When CuMgSc₂ (No. 123) is calculated with MACE-MPA-0 (machine-learned potential), the modulus of rigidity (Hill average) is 29.77 GPa, the modulus of elasticity (Hill average) is 75.78 GPa, the single-crystal elastic constant C11 is 95.61 GPa, the single-crystal elastic constant C12 is 34.85 GPa, the single-crystal elastic constant C13 is 46.12 GPa and the single-crystal elastic constant C33 is 61.83 GPa.

We ran GGA-PBEsol on Al₃AsGaP₃ (No. 25) and found that its modulus of rigidity (Hill average) is 45.53 GPa, its modulus of elasticity (Hill average) is 115.4 GPa, its Poisson's ratio νH in the Hill approximation is 0.267, its empirical Vickers hardness estimate is 6.876 GPa and its longitudinal acoustic velocity (polycrystalline average) is 6.739 km s⁻¹.

We ran MACE-MPA-0 (machine-learned potential) on BaBi₂Ca₂OSr (No. 107) and found that its modulus of rigidity (Hill average) is 26.54 GPa, its modulus of elasticity (Hill average) is 64.89 GPa, its single-crystal elastic constant C11 is 70.83 GPa, its single-crystal elastic constant C12 is 29.17 GPa, its single-crystal elastic constant C13 is 19.75 GPa and its single-crystal elastic constant C33 is 71.77 GPa.

When rock-salt SeSn (No. 225) is calculated with DFT-LDA, the modulus of rigidity (Hill average) is 32.79 GPa, the modulus of elasticity (Hill average) is 83.93 GPa, the single-crystal elastic constant C11 is 159.8 GPa, the single-crystal elastic constant C12 is 15.46 GPa, the single-crystal elastic constant C44 is 18.10 GPa and the Poisson's ratio νH in the Hill approximation is 0.280. Experiment gives SeSn (Pnma) a shear modulus of 9.7 GPa (ultrasonic pulse echo). Experiment gives SeSn (α, Pnma) a Young's modulus of 39 GPa and a Poisson's ratio of 0.22.